- tetragonal RuCo₂NiSi₈ (space group P4/mmm), +3% (001) biaxial strain, out-of-plane dimension fixed: rSCAN electronic density of states near the Fermi level (within about 0.4 eV) 0.376 states/eV per atom
- tetragonal CrMoPt₄ (space group P4/mmm): BLYP electronic density of states near the Fermi level (within about 0.4 eV) 0.893 states/eV per atom
- ZrTi3N2 (space group Amm2): vdW-DF electronic density of states near the Fermi level (within about 0.4 eV) 0.586 states/eV per atom, ΔH_mix relative to Zr₂N (Pnnm) and Ti₂N (Pnnm) 32.88 meV/atom
- orthorhombic Fe₂NiSi (space group Imm2): r²SCAN electronic density of states near the Fermi level (within about 0.4 eV) 0.451 states/eV per atom, spin polarisation in the vicinity of the Fermi level -22.17 %, highest phonon frequency at q = 0 for the cell used in the calculation 337.9 cm⁻¹, maximum site-projected spin moment 2.923 μ_B
- tetragonal ordered Ta₀.₇₅Nb₁.₂₅Mo (space group I4/mmm): HSE electronic density of states near the Fermi level (within about 0.4 eV) 0.783 states/eV per atom, highest phonon frequency at q = 0 for the cell used in the calculation 247.9 cm⁻¹, ΔH_mix relative to Ta₂Mo (P4/mmm) and Nb₂Mo (P4/mmm) 0.223 meV/atom
- orthorhombic PdRh₃Co₆ (space group Amm2): BEEF-vdW electronic density of states near the Fermi level (within about 0.4 eV) 1.297 states/eV per atom, spin polarisation in the vicinity of the Fermi level -32.19 %, maximum site-projected spin moment 1.770 μ_B
- Nb4W (space group P-1): r²SCAN electronic density of states near the Fermi level (within about 0.4 eV) 1.114 states/eV per atom, highest phonon frequency at q = 0 for the cell used in the calculation 221.8 cm⁻¹
- WPt2Cu (space group Cmmm): GGA-PBEsol electronic density of states near the Fermi level (within about 0.4 eV) 0.489 states/eV per atom
- tetragonal Ta₂NbW₃ (space group P4/mmm): DFT-LDA electronic density of states near the Fermi level (within about 0.4 eV) 0.735 states/eV per atom
- trigonal In₂AlN₂Sb (space group P3m1): HISS (remark: doubtful) electronic density of states near the Fermi level (within about 0.4 eV) 0.115 states/eV per atom
- tetragonal LaYBi (space group P4/nmm): r²SCAN electronic density of states near the Fermi level (within about 0.4 eV) 0.886 states/eV per atom
- tetragonal Hf₈Rh₂AgAu (space group I4/mmm), -2% (110) biaxial strain: HSE electronic density of states near the Fermi level (within about 0.4 eV) 0.440 states/eV per atom, strain energy 11.04 meV/atom, ⟨σ_∥⟩ (tension positive) -4.398 GPa